## ordered WS1.5Se0.5, free-standing 2D crystal, +2% biaxial strain in its plane
HSE06 results
remark: doubtful
electron affinity (EA): 4.26 eV

## Ti2Mo2C3 [R3m, #160], +2% biaxial strain in the (0001) plane
PBEsol results
lattice parameter a: 3.077 angstrom
c-axis lattice parameter: 29.33 angstrom
density: 6.703 g cm⁻³
average nearest-neighbor distance ⟨d_NN⟩: 2.128 angstrom
minimum first-shell coordination distance d_min of Mo: 2.152 angstrom
maximum distance from Mo to its first-shell neighbors: 2.225 angstrom